Formula  Case  Theory  Remark  Result
amorphous Si3N4  reaction Si-N + H2S → Si-SH + H-N of one molecule with one Si-N bond, mean over 3 typical bonds  rev-vdW-DF2 on r²SCAN+rVV10 geometries  barely checked against measurements; a learned potential made the glass; probably about 0.2 eV too low, to judge by coupled cluster on molecules; many such bonds gave no path; at some sites the attacked bond doesn't fully break; at some sites the search may have missed a lower form; at some sites a higher saddle may lie on the way  ΔE‡ (relative to the separated gas molecule and glass) 4.58 eV
silicon-rich hydrogenated amorphous silicon nitride (SiN:H) with 13% H (modelled as Si52N56H16)  reaction Si-Si + HF → Si-F + H-Si of one molecule with one Si-Si bond, at one 2.6 Å bond picked for a low transition state, with the attacked Si bonded to 2 N and 2 Si, and the leaving Si to 1 N and 3 Si at angles of 109°, 112° and 126° to the bond  PBE0-D3(BJ) on r²SCAN+rVV10 geometries  barely checked against measurements; the glass is a bond-switching model; probably about 0.2 eV too low, to judge by coupled cluster on molecules  ΔE‡ (relative to the separated gas molecule and glass) 0.35 eV; reaction barrier measured from the molecule's most stable state beside the bond 1.01 eV
bare W(110) surface  reaction Hf(MeCp)2Me(OMe) → Hf(MeCp)2(OMe)* + Me* (Hf(MeCp)2Me(OMe) = methoxo(methyl)bis(methylcyclopentadienyl)hafnium), 1.13 nm² periodic slab model  rev-vdW-DF2//r²SCAN+rVV10  r2SCAN+rVV10 missed its lab check on barriers; a lower path may exist; crowded by its periodic images; the saddle may be that of another motion  ΔE_TS (vs. separated reactants) -2.54 eV
bare Mo(110)  reaction [C8H17S]* + Mo(CO)6 → [C8H17S]Mo(CO)5* + CO at a full inhibitor layer of 1-octanethiol (bound by OctSH → C8H17S* + ½ H2; 5.9 per nm²), less one molecule per cell,, 1.54 nm² cell  r²SCAN+rVV10  not checked against measurements; a structure isn't fully relaxed; from a constrained structure, not a true saddle; the reference layer relaxed to a lower form  ΔE_TS (vs. separated reactants) 2.56 eV; activation energy E_a referenced to the adsorbed state 3.00 eV
a-SiO2 (4.1 OH/nm²)  reaction O-H* + HfI4 → O-HfI3* + HI at a full inhibitor layer of butylphosphonic acid (bound by BuPO3H2 + OH* → PC4H10O3* + H2O; 3.4 per nm²), 1.45 nm² periodic slab model  ωB97M-V//r²SCAN+rVV10  not checked against measurements; an unconfirmed saddle; one patch of a glass that a learned potential made; the slab has a lower form  ΔE_TS (vs. separated reactants) 0.67 eV; activation energy E_a referenced to the adsorbed state 2.80 eV; change in transition-state energy due to the inhibitor (inhibited − uninhibited, most favorable site on each) 1.49 eV
a-Ta2O5 (4.7 OH/nm²)  reaction O-H* + Hf(NMe2)4 → O-Hf(NMe2)3* + HNMe2 (Hf(NMe2)4 = tetrakis(dimethylamido)hafnium) at a full inhibitor layer of acetylacetone (enol) (bound by Hacac + OH* → C5H7O2* + H2O; 3.1 per nm²), less one molecule per cell,, 1.27 nm² periodic slab model  ωB97M-V//r²SCAN+rVV10  not checked against measurements; one patch of a glass that a learned potential made; other bonds change too; the slab has a lower form  ΔE_TS (vs. separated reactants) -2.37 eV; reaction energy before product desorption, relative to the separated reactants -2.93 eV; ΔE_r for non-interacting reactants going to non-interacting products -2.07 eV
hydroxylated monoclinic ZrO2 (-111) surface with a bridging OH density of 4.5 nm⁻²  reaction O-H* + Hf(NMe2)4 → O-Hf(NMe2)3* + HNMe2 (Hf(NMe2)4 = tetrakis(dimethylamido)hafnium) at a full inhibitor layer of butanethiol (bound by BuSH + OH* → C4H9S* + H2O; 3.0 per nm²), 1.33 nm² periodic slab model  rev-vdW-DF2//r²SCAN+rVV10  not checked against measurements  ΔE_TS (vs. separated reactants) 0.66 eV; activation energy E_a referenced to the adsorbed state 1.54 eV; change in transition-state energy due to the inhibitor (inhibited − uninhibited, most favorable site on each) 2.54 eV; reaction energy before product desorption, relative to the separated reactants -0.24 eV; ΔE_r for non-interacting reactants going to non-interacting products -0.35 eV
amorphous silicon oxycarbide with 9% C and no H (modelled as Si42C10O64)  reaction Si-C + NH3 → Si-NH2 + H-C of one molecule with one Si-C bond, lowest found in a search over such bonds  r²SCAN on r²SCAN+rVV10 geometries  barely checked against measurements; the glass is a bond-switching model; probably about 0.2 eV too low, to judge by coupled cluster on molecules  ΔE‡ (relative to the separated gas molecule and glass) 0.45 eV